First-principles data

Task: estimate the r²SCAN result for cubic TiTa3C4 in Pm-3m.
Answer: vib. free energy (50 K) 72 meV/atom, vib. free energy (100 K) 71 meV/atom, vib. free energy (200 K) 61 meV/atom, vib. free energy (298 K) 45 meV/atom, vib. free energy (600 K) -38 meV/atom and vib. free energy (1000 K) -204 meV/atom